Calculated properties

CeSiZn in P6̄m2 by DFT (r2SCAN) => ρλ along the worst axis 24.5 ×10⁻¹⁶ Ω m²
TiMn2GaC2 in P63/mmc by DFT (r2SCAN) => ρλ along the worst axis 55.3 ×10⁻¹⁶ Ω m²
Ag₅Au₃ in Cmmm by DFT (r2SCAN) => ρλ along the worst axis 10.6 ×10⁻¹⁶ Ω m²
La10Sn3Ge3 in P-62m by DFT (r2SCAN) => ρλ along the worst axis 50.2 ×10⁻¹⁶ Ω m², transport spin polarization Pt 15 %
InPd₂Sm₂ in P4/mbm by DFT (r2SCAN) => ρλ along the worst axis 20.2 ×10⁻¹⁶ Ω m²
La₃Zn₂ in I4/mmm by DFT (r2SCAN) => ρλ along the worst axis 39.2 ×10⁻¹⁶ Ω m², transport spin polarization Pt 23 %
HfZn₂ in P6̄2m by DFT (r2SCAN) => ρλ along the worst axis 84.6 ×10⁻¹⁶ Ω m²
Ca8Pd2Sb in C2/m by DFT (r2SCAN) => ρλ along the worst axis 37.4 ×10⁻¹⁶ Ω m²
B₂Ta₂Ti in P4/mbm by DFT (r2SCAN) => ρλ along the worst axis 11.7 ×10⁻¹⁶ Ω m²
As₄Hf₂Ni₄Ti in Pm by DFT (r2SCAN) => ρλ along the worst axis 136 ×10⁻¹⁶ Ω m²
AuBaInSn₂ in Imm2 by DFT (r2SCAN) => ρλ along the worst axis 31.4 ×10⁻¹⁶ Ω m²
Co₃PdSb₁₂ in R3̄ by DFT (r2SCAN) => ρλ along the worst axis 60.0 ×10⁻¹⁶ Ω m², transport spin polarization Pt 73 %
YSc2MgGa4 in R-3m by DFT (r2SCAN) => ρλ along the worst axis 16.3 ×10⁻¹⁶ Ω m²
Al₄Ni₅Zn in P4/mmm by DFT (r2SCAN) => ρλ along the worst axis 9.35 ×10⁻¹⁶ Ω m²
Ir3Zn22 in C2/m by DFT (r2SCAN) => ρλ along the worst axis 20.3 ×10⁻¹⁶ Ω m²
Ag₂Ca₈Rh in C2/m by DFT (r2SCAN) => ρλ along the worst axis 24.6 ×10⁻¹⁶ Ω m²